At the r²SCAN+rVV10 level, CdInGaTe2Se2 (space group C2) shows a calculated lowest direct bandgap of 1.42 eV and a calculated SOC-corrected band gap of 1.26 eV. At the hybrid DFT (HSE06) level, HfCaCsF7 (space group Cmcm, No. 63) shows a calculated lowest direct bandgap of 8.99 eV, a calculated SOC-corrected band gap of 8.91 eV and a calculated E_g^dir (with SOC) of 8.98 eV. At the hybrid DFT (HSE06) level, AgYSe2 (space group P-3m1, No. 164) shows a calculated lowest direct bandgap of 2.41 eV, a calculated SOC-corrected band gap of 1.81 eV and a calculated E_g^dir (with SOC) of 2.35 eV. At the hybrid DFT (HSE06) level, HoNa3Br6 (space group R3, No. 146) (remark: 4f levels left out) shows a calculated lowest direct bandgap of 5.86 eV. At the DFT (r2SCAN) level, AgSb3S5 (space group C2/m) shows a calculated lowest direct bandgap of 0.43 eV and a calculated SOC-corrected band gap of 0.34 eV. According to r²SCAN+rVV10, Y2EuSe4 (space group Pnma, No. 62) has a calculated lowest direct bandgap of 0.21 eV. At the hybrid DFT (HSE06) level, Fr2S3 (space group Cmc21) shows a calculated lowest direct bandgap of 2.45 eV, a calculated SOC-corrected band gap of 2.35 eV and a calculated E_g^dir (with SOC) of 2.45 eV. According to hybrid DFT (HSE06), VSr2F6 (space group P21/c, No. 14) has a calculated lowest direct bandgap of 3.81 eV. According to hybrid DFT (HSE06), ZrMnAgS4 (space group Imma, No. 74) has a calculated lowest direct bandgap of 0.93 eV. In the lab, TlCl (CsCl structure, Pm-3m) shows a smallest direct gap of 3.41 eV (4.2 K, X6+ to X6-). In the lab, TlCl (cubic, Pm-3m) shows a band gap of 3.2 eV. At the GW (G₀W₀@r²SCAN) level, thallium(I) chloride (TlCl) (space group Cmcm, No. 63) shows a calculated lowest direct bandgap of 4.08 eV, a renormalisation factor Z at the valence-band maximum of 0.79, a quasi-particle pole strength at the conduction band bottom of 0.83, a calculated SOC-corrected band gap of 3.74 eV and a calculated E_g^dir (with SOC) of 3.87 eV. According to hybrid DFT (HSE06), ZnTlLiF4 (space group P21/m, No. 11) has a calculated lowest direct bandgap of 5.28 eV, a calculated SOC-corrected band gap of 5.08 eV and a calculated E_g^dir (with SOC) of 5.13 eV. In experiments on RuAsS (P21/c), the optical gap is 1.2 eV (arsenopyrite type, 298 K, approximate, diffuse reflectance). At the hybrid DFT (HSE06) level, arsenopyrite-type RuAsS shows a calculated lowest direct bandgap of 1.94 eV and a calculated SOC-corrected band gap of 1.54 eV. At the hybrid DFT (HSE06) level, MgRb2Cl4 (space group I4/mmm, No. 139) shows a calculated lowest direct bandgap of 6.58 eV and a calculated SOC-corrected band gap of 6.36 eV. According to hybrid DFT (HSE06), UTl2LiS4 (space group P2/m, No. 10) has a calculated lowest direct bandgap of 1.72 eV. According to GW (G₀W₀@r²SCAN), Ca2ScSbO6 (space group P21/c) has a calculated lowest direct bandgap of 6.88 eV, a renormalisation factor Z at the valence-band maximum of 0.78, a quasi-particle pole strength at the conduction band bottom of 0.81, a calculated SOC-corrected band gap of 6.69 eV and a calculated E_g^dir (with SOC) of 6.89 eV. According to hybrid DFT (HSE06), InCdYCl6 (space group P-31c, No. 163) has a calculated lowest direct bandgap of 3.77 eV and a calculated SOC-corrected band gap of 3.76 eV.